Computed values

Zr4Rh3Pt (Pm, No. 6) was studied in r²SCAN, where its DOS at E_F equals 0.75 per eV per atom.
Ba2GaN (Pnma, No. 62) was studied in r²SCAN+rVV10, where its DOS at E_F equals 0.37 per eV per atom.
Tm2Pd2In (P4/mbm, No. 127) was studied in r²SCAN, where its DOS at E_F equals 0.46 per eV per atom.
Within r²SCAN, Sc4Ga2Al5 (P2/m, No. 10) is found to have a DOS at E_F of 0.52 per eV per atom.